Task: estimate the ωB97M-V/SMD//B3LYP-D4 result for the fourth intermediate in the aqueous cleavage of the Ge-N bond of GeF3-NHGe(OH)3 (a cluster model of the oxidised surface of a nitride of Ge) by H3PO4 (3 further explicit waters, etchant at 1 mol/L, associative path; at this point: adduct).
Answer: Ge-N WBO (bond to leaving group) 0.49, IAO atomic charge at the Ge centre 1.79 e and net atomic charge of the leaving N from IAO population analysis -0.88 e